Simulation summary

O-vacancy center near the interface of a nitrided SiO2 gate dielectric on polar-oriented 4H-SiC, 2.0 Å into the amorphous SiO2 from interface 1, the Si face, (0001), of 4H-SiC against nitrided SiO2, at a site bonded to 2 Si | HSE06 (remark: one site in one model; the carrier is trapped on other atoms nearby; its rebonding leaves an atom further out short of a bond; this method missed its lab check) | Et − Ev (+2/+1), 4H-SiC 1.34 eV | energy of the 4H-SiC CBM above the +2/+1 transition level 1.80 eV | Et − Ev (+2/+1), a-SiO2 3.88 eV | (+2/+1) charge transition level below the CBM of amorphous SiO2 3.59 eV | Et − Ev (+1/0), 4H-SiC 2.23 eV | energy of the 4H-SiC CBM above the +1/0 transition level 0.90 eV
In2O3 in the Ia-3 structure with 1.56% substitution of In by Ge (4.8×10²⁰ cm⁻³), periodic array of neutral dopants, site beside 6 O, at the undoped r2SCAN lattice, site symmetry -3, no spin-orbit coupling | LAK on r²SCAN geometries (remark: not checked against measurements; another form is close in energy, and other methods may prefer it) | band velocity at EF normalised to the undoped value after correction for band folding by the dopant array 1 | Fermi-surface spectral weight of the unfolded band 98 % | Ge-projected weight of the band at EF 1.2 % | projected weight of the undoped band on the atom to be replaced, at the Fermi surface 1.0 %
Pd_4 cluster on the clean TaC(100) surface, unreacted with the surface | r²SCAN+rVV10 (remark: this method missed its lab check) | energy of the heaped or upright form relative to the flat-lying form 0.62 eV
the aqueous cleavage of the Mo-O bond of MoO2(OH)-OMoO2OH (a cluster model of MoO3) by oxalic acid, 3 further explicit waters, etchant at 1 mol/L, a path on which the metal first binds the new group | LC-ωPBE-D3(BJ)/SMD//B3LYP-D4 (remark: this method missed its lab check; rough, as its top isn't a saddle; the metal has fewer neighbors than in many solids, so may react far more easily than its film; the metal may hold too few waters; ωB97M-V's barriers on metals are below measured ones; forms with a further bridge, which can be much lower, were left out) | Δ‡G at 25 °C (greatest increase from the reactants or any preceding local minimum) 36.8 kJ mol⁻¹ | base-10 logarithm of the per-bond Eyring rate in s⁻¹ at 25 °C and an etchant concentration of 1 mol L⁻¹ 6.4
Hg-doped InP (F-43m, 6.1×10²⁰ cm⁻³, 3.12% of In sites substituted), periodic array of neutral dopants, at the undoped r2SCAN+rVV10 lattice, no spin-orbit coupling | r²SCAN (remark: not checked against measurements) | VBM shift upon doping, with host-core alignment 0.116 eV | spectral weight retained by the valence band edge 93 % | Hg character at the top of the valence band 3.9 % | doping-induced conduction band edge shift (aligned at the host cores) 0.034 eV | unfolded weight at the conduction band edge Ec 100 % | Hg-projected weight of the conduction-band edge 1.0 %
wurtzite AlN [#186], Zn-Zr pair (Zn_Al–Zr_Al), charge -1, spin 1/2, about Cs symmetry, nucleus: N with 3 Al at 1.86 to 1.87 Å and 1 Zr at 2.26 Å, 2.26 Å from the atom with the most spin | r²SCAN on HSE06 geometries | quadrupolar coupling constant CQ for nitrogen-14 0.30 MHz | net unpaired spin inside the atomic Voronoi polyhedron 0.050 electrons
bare C54-TiSi2(001), Co atom (in C3CoO3; bonded to 3 C, and to 2 Si and Ti of the surface) of reacted Co(CO)3(NO) (split into C3CoO3 (on Si and Ti), N (on Si and Ti) and O (on Si and Ti)), coverage 0.64 per nm² | r²SCAN ΔSCF on r²SCAN+rVV10 geometries (remark: not checked against measurements; the thin slab distorts; the surface is metastable, as it has a lower form; other products may be lower; less sure for a transition metal in a compound) | work-function-corrected Co 2p3/2 binding-energy shift (φ of the adsorbate-free surface added) relative to Co coordinated by N and 3 C in the free Co(CO)3(NO) molecule -3.99 eV | initial-state part of the Co 2p3/2 shift (relative to Co bonded to N and 3 C in gaseous Co(CO)3(NO), after adding the adsorbate-free surface's work function) -1.34 eV | final-state (screening) part of the Co 2p3/2 shift (relative to Co bonded to N and 3 C in gaseous Co(CO)3(NO), after adding the adsorbate-free surface's work function) -2.65 eV
a-Zn2SiO4, reaction Si-O + NH3 → Si-NH2 + H-O of one molecule with one Si-O bond, at one 1.6 Å bond picked for a low transition state, with the attacked Si bonded to 4 O, and the leaving O to 1 Si and 1 Zn at an angle of 109° to the bond | PBE0-D3(BJ) on r²SCAN+rVV10 geometries (remark: the same calculation in r2SCAN+rVV10 missed its lab check on reaction energies; a learned potential made the glass; other bonds change too; the search is unsure in glasses with a metal; includes a lasting rearrangement of the glass) | reaction energy ΔE referenced to the isolated molecule and the bare glass, negative if favorable -0.30 eV